Calculated properties

## Rh2NiAl [Fm-3m], (110) surface, 10.4 Å film
HISS results
work function Φ: 4.6 eV

## RaIn2P2 [P63/mmc]
SCAN0 results
calculated max. energy gap near EF: 1.207 eV
calculated energy separation between the highest filled and lowest empty states: 1.207 eV

## BaBiPt(11-20) slab [#194], d_slab = 9.4 Å
r2SCAN results
DOS near EF (about ±0.4 eV): 0.758 states/eV per atom

## AgIn4Mg5 [#123]
HSEsol results
DOS near EF (about ±0.2 eV): 0.321 states/eV per atom

## CaMgN3Ta(001) slab [#11], d_slab = 7.7 Å
BEEF-vdW results
ionization potential: 5.2 eV

## AsCd2Cs4Mg2Sb3 [#42]
LDA results
formation energy from the elements: -0.6 eV per atom

## Ag12Ga3Sn [#123]
r2SCAN results
lattice parameter a: 4.138 Å
c-axis lattice parameter: 16.29 Å

## CuRh8(110) slab [#139], d_slab = 11.3 Å
SevenNet-l3i5 (machine-learned potential) results
surface energy: 1.9 J/m^2

## TiAl3-type Pt3V, Li-for-Pt substitution (Li_Pt) (site 2 of 2), 1/24 substitution
r2SCAN results
DOS near EF (about ±0.4 eV): 0.804 states/eV per atom
spin polarisation in the vicinity of the Fermi level: 38.16 %
total spin moment per cell: 8.234 μ_B
largest atomic spin magnetic moment: 1.412 μ_B

## B1 lead sulfide, Ir-for-Pb substitution (Ir_Pb), 1/16 substitution
r2SCAN-L results
largest atomic spin magnetic moment: 0.254 μ_B

## CeGaO3 [Pnma], (100) surface, 8.2 Å film
PBEsol results
DOS near EF (about ±0.2 eV): 1.566 states/eV per atom
spin polarisation in the vicinity of the Fermi level: 92.37 %
largest atomic spin magnetic moment: 0.772 μ_B

## GeTi2 [#129]
PBEsol results
DOS near EF (about ±0.4 eV): 0.880 states/eV per atom

## NbVW [Imma], neutral V vacancy, 36-atom cell, from the pure elements
r2SCAN results
ΔEf: 3.6 eV

## C4SiTaTi2 [#156]
r2SCAN results
V/N: 13 Å³ per atom

## S4Se4Sn3Zr [#12], As-for-S substitution (As_S) (next to 3 Sn), As doping level: 25%
MS0 results
calculated max. energy gap near EF: 0.313 eV
calculated energy separation between the highest filled and lowest empty states: 0.000 eV

## Al2B2N3As [Cm], (010) surface, 5.3 Å film
r2SCAN results
calculated energy band gap: 1.7 eV